Simulation summary

We ran HSE06+D3(BJ) on ZrBrCl in R3m and found that its calculated band-gap energy is 1.27 eV.
We ran AM05 on a (100) slab of Zr2AuC in Cmcm (8.1-Å-thick slab) and found that its density of states N(E) averaged over approximately EF ± 0.2 eV is 0.658 states/eV per atom.
When the (11-20) surface of Ge2Si7C in R3m (5.6 Å film) is calculated with r²SCAN, the mean nearest-neighbour distance is 2.216 Å, the slab thickness between the outermost nuclei is 4.604 Å and the shortest nearest-neighbor distance is 1.623 Å.
When RbScTe2 in P63/mmc is calculated with HSE, the calculated Eg^dir is 2.307 eV and the reciprocal of the direction-averaged inverse hole effective mass is 0.355 mₑ.